Within MS-B86bl, HgZnSeTe [Pmn21] is found to have a N(E) within ~0.2 eV of E_F of 0.021 states/eV per atom.
La3B2C2N2 [C2/m] was studied in DFT-PBEsol, where its N(E) within ~0.2 eV of E_F equals 0.223 states/eV per atom.
Within rev-vdW-DF2, Y3ZrAs4 [Cmmm] is found to have a N(E) within ~0.2 eV of E_F of 0.249 states/eV per atom.
Pt4GeSe5 [R-3m] was studied in DFT-r2SCAN (remark: doubtful), where its N(E) within ~0.2 eV of E_F equals 0.432 states/eV per atom.
Within DFT-r2SCAN, Sc2CoAl4Ge2 [I4/mmm] is found to have a N(E) within ~0.2 eV of E_F of 0.238 states/eV per atom.
CaAl2Sb2 [R-3m] was studied in DFT-PBEsol, where its N(E) within ~0.2 eV of E_F equals 0.062 states/eV per atom.
Within rev-vdW-DF2, WRu8 [I4/mmm] is found to have a N(E) within ~0.2 eV of E_F of 1.091 states/eV per atom.
Within DFT (LDA), Nb4Mn [I4/m] (in the unit cell of V4Mn) is found to have a N(E) within ~0.2 eV of E_F of 0.626 states/eV per atom.
Within DFT-r2SCAN, Ir3Ni2Cu [P3m1] is found to have a N(E) within ~0.2 eV of E_F of 1.207 states/eV per atom.
Rh4Ir2In2BC [I4/mmm] (in the unit cell of Rh4Ni2In2BC) was studied in DFT-r2SCAN, where its N(E) within ~0.2 eV of E_F equals 0.462 states/eV per atom.
Within DFT (LDA), Ba2Mn2Rh2As3P [C2] is found to have a N(E) within ~0.2 eV of E_F of 0.586 states/eV per atom.
Ca2Pd3As [R-3m] (on the lattice of Ca2Ni3As) was studied in DFT (LDA), where its N(E) within ~0.2 eV of E_F equals 0.410 states/eV per atom.
MnRhNiGa [Pmmm] was studied in DFT-PBEsol, where its N(E) within ~0.2 eV of E_F equals 0.405 states/eV per atom, its mean Fermi velocity ⟨v_F⟩ equals 4.320 10⁵ m/s, its spin polarization near the Fermi level equals 2.90 %, its largest atomic spin magnetic moment equals 3.507 Bohr magnetons, its magnetocrystalline anisotropy energy (positive for an easy axis) equals -0.117 meV per atom and its magneto-crystalline anisotropy energy (MAE) per volume (positive values favour an easy axis) equals -1.471 MJ/m³.
Cr2Rh3 [I4/mmm] was studied in DFT-PBEsol, where its N(E) within ~0.2 eV of E_F equals 0.974 states/eV per atom.
CaScPb6 [P4/mmm] (in the unit cell of CaScIn6) was studied in N12, where its N(E) within ~0.2 eV of E_F equals 0.514 states/eV per atom.
Within OFR2, In3Ag2Co2Sb3 [P3m1] (at 8 GPa) is found to have a N(E) within ~0.2 eV of E_F of 0.464 states/eV per atom.
Within AM05, YAu3Si2 [P6/mmm] is found to have a N(E) within ~0.2 eV of E_F of 0.411 states/eV per atom.
Within vdW-DF-cx, KScRu2O6 [P4/mmm] (under 6 GPa pressure) is found to have a N(E) within ~0.2 eV of E_F of 0.605 states/eV per atom.
Within SCAN+rVV10, Ni2AgCu2 [I4mm] is found to have a N(E) within ~0.2 eV of E_F of 0.669 states/eV per atom, a spin polarization near the Fermi level of -57.22 % and a largest atomic spin magnetic moment of 0.733 Bohr magnetons.
Pd3Co2In2 [C2/m] (-3% biaxial strain in the (100) plane) was studied in DFT-r2SCAN, where its N(E) within ~0.2 eV of E_F equals 0.573 states/eV per atom, its spin polarization near the Fermi level equals -37.84 % and its largest atomic spin magnetic moment equals 1.794 Bohr magnetons.
Within DFT-HSE06, YTiCu6 [Pmm2] is found to have a N(E) within ~0.2 eV of E_F of 0.437 states/eV per atom.
RuCu5Pd3 [Imm2] was studied in DFT (LDA), where its N(E) within ~0.2 eV of E_F equals 0.959 states/eV per atom, its spin polarization near the Fermi level equals -16.79 % and its largest atomic spin magnetic moment equals 0.587 Bohr magnetons.
Within PBEsol+SOC, Co2AuSn [P4/mmm] is found to have a N(E) within ~0.2 eV of E_F of 0.820 states/eV per atom, a largest atomic spin magnetic moment of 0.643 Bohr magnetons and a maximum on-site orbital magnetic moment (absolute value) of 0.026 Bohr magnetons.
CaLaAg2Pb2 [P-3m1] was studied in DFT-HSE06, where its N(E) within ~0.2 eV of E_F equals 0.326 states/eV per atom.
In3AlSb4 [P2/m] was studied in DFT-HSE06, where its N(E) within ~0.2 eV of E_F equals 0.497 states/eV per atom.
ZnPbSi4N2 [P-6m2] (in the unit cell of ZnPbGe4N2) was studied in rVV10, where its N(E) within ~0.2 eV of E_F equals 0.355 states/eV per atom.
Within optB86b-vdW, SnSi2 [Fm-3m] is found to have a N(E) within ~0.2 eV of E_F of 0.613 states/eV per atom, a mean Fermi velocity ⟨v_F⟩ of 10.52 10⁵ m/s and a structural energy difference relative to the C2/m form of 434.7 meV per atom.
Within v2-sregTM, Zr2PdSi2 [Immm] (under 6 GPa pressure) is found to have a N(E) within ~0.2 eV of E_F of 0.592 states/eV per atom.
BaPbAu2As2 [P-3m1] (+1.6% (11-20) biaxial strain) was studied in DFT-PBEsol, where its N(E) within ~0.2 eV of E_F equals 0.177 states/eV per atom, its E_strain equals 3.571 meV per atom and its average of the two in-plane principal stresses (tension taken as positive) equals 1.484 GPa.
Within r2SCAN+rVV10, MgTaCoAu [P4mm] is found to have a N(E) within ~0.2 eV of E_F of 0.769 states/eV per atom and a mean Fermi velocity ⟨v_F⟩ of 3.339 10⁵ m/s.
Within MS0, Zr3CO [R-3] (in the unit cell of Zr3NO) is found to have a N(E) within ~0.2 eV of E_F of 0.399 states/eV per atom.
CaLa2TiP4 [P2/m] was studied in SCAN+rVV10, where its N(E) within ~0.2 eV of E_F equals 0.160 states/eV per atom.